HSE gives Ge3SSeTe (space group Cm) a theoretical band gap of 0.95 eV. PBE+D3(BJ) gives In4GaP5 (space group R3m, rhombohedral) a mean electron effective mass of 0.04 m_e. PET-OMat-S (machine-learned potential) predicts that Co2Ni4P3 (space group Amm2, orthorhombic) has a volume of 10.9 Å³/atom. GGA-PBE gives the (11-20) surface of Mg2CdZnS4 (space group P3m1) (10.1 Å film) an ionization energy of 6.18 eV. PBE+D3(BJ) gives a sheet of 1T-Nb2CS2 (space group P-3m1) (1 layer) a cleavage energy of 0.60 J/m2. GGA-PBE predicts that YScIn2Al8N12 (space group Cm) has a mean electron effective mass of 0.29 m_e. HSE06@PBE gives the (11-20) Zn2SSe surface (space group P3m1, trigonal) (5.9 Å film) an ionization energy of 6.80 eV. GGA-PBE gives TaNbCo6 (space group P4/mmm) a lattice constant a of 3.632 Å and a lattice constant c of 7.264 Å.